cubic Mg2RhPt (111) [Fm-3m, no. 225], terminated by Mg over Pt by DFT-r2SCAN → work function Φ 3.37 eV
orthorhombic SrRh5As2 (011) [Immm, no. 71], terminated by Sr over Rh by DFT-r2SCAN → work function Φ 2.60 eV